First-principles data

LaCuAlSi2 (space group I4mm), on the lattice of LaPtAlSi2 / DFT-PBEsol / resistivity from phonons at 300 K (in the basal plane) 15.53 μΩ cm / resistivity from phonons at 300 K (along c) 54.09 μΩ cm / electron-phonon coupling constant λ 0.438 / electrons' mean free path at 300 K 9.245 nm
FeAuF$_6$ (space group R-3), +0.8% biaxial strain parallel to (10-10) / DFT-PBEsol / lowest optical phonon at the zone centre (negative if imaginary) 66.65 cm⁻¹
Mg$_2$ZnO$_3$ (space group Cc), +1.2% biaxial strain parallel to (001) / DFT (r2SCAN) / longest distance from Zn to its first shell of neighbours 1.996 Å / strain normal to the (001) plane -0.795 %
FeCuB$_2$ (space group Imm2) / HISS / calculated band gap 0.0 eV
Na$_3$Eu$_2$BiS$_6$ (space group C2/m) / DFT (r2SCAN) (remark: doubtful: the cells may be in different spin or electronic states, so their differences needn't come from the stated change) / highest zone-centre vibration of the computed cell 242.7 cm⁻¹
SnSTe (space group C2/m), -0.8% biaxial strain in the (100) plane / DFT (LDA) / density of states within about 0.2 eV of the Fermi level 0.238 states/eV per atom / energy relative to the unstrained cell 0.928 meV/atom / mean in-plane stress, positive in tension -0.738 GPa
Hf$_3$Pb (space group Pm-3m) / HISS (remark: without LO-TO splitting) / highest zone-center phonon frequency 138 cm-1
Ni3C (space group R-3c), +1.2% biaxial strain in the (0001) plane / MACE-MPA-0 (machine-learned potential) / energy relative to the unstrained cell 2.613 meV/atom / mean in-plane stress, positive in tension 3.496 GPa